DFT results

## magnesium tin selenide (Mg3SnSe4) [I-42m]
rMS-RPBEl results
hole mass (harmonic mean over directions): 0.780 m_e

## InAl3P2As2 [Amm2], +3.6% uniaxial strain along [100]
r2SCAN results
energy relative to the unstrained cell: 10.05 meV/atom
uniaxial stress, positive in tension: 3.862 GPa

## Pt-Au compound Pt5Au [P4/mmm], (001) in-plane biaxial strain of -2.4%
SevenNet-0 (machine-learned potential) results
energy relative to the unstrained cell: 8.278 meV/atom
mean in-plane stress, positive in tension: -3.708 GPa

## Ta-Ru-Cu compound Ta2RuCu [Cmmm]
r2SCAN+D3(BJ) results
formation energy: -0.10 eV/atom

## Cs2KRbAgAuP2 [P1]
rMGGAC results
remark: doubtful
mean electron effective mass: 0.36 m_e

## rubidium cesium niobium selenide (Rb2CsNbSe4) [I-42m]
SevenNet-0 (machine-learned potential) results
remark: doubtful: it relaxed to a cell whose proportions differ from the given one's by over 8%
lowest optical phonon at the zone centre (negative if imaginary): 12.21 cm⁻¹

## MgZnPbSnS4 [P2/m]
LDA results
remark: doubtful: it includes the strain energy of another functional's geometry
formation energy: -0.76 eV/atom

## ThSi2-type yttrium disilicide
PET-OMat-S (machine-learned potential) results
lowest optical phonon at the zone centre (negative if imaginary): 96.07 cm⁻¹